According to rev-vdW-DF2, one Ta atom filling a monovacancy 4.0 Å beneath the Rh(110) surface has a vertical position of Ta above the clean surface's outermost atoms of -3.89 Å, a deviation of the tantalum atom from the regular lattice position of 0.06 Å, a closest tantalum–rhodium contact distance of 2.67 Å, a Bader net atomic charge Q(Ta) of 1.47 e and a maximum displacement of the host atoms of 0.10 Å.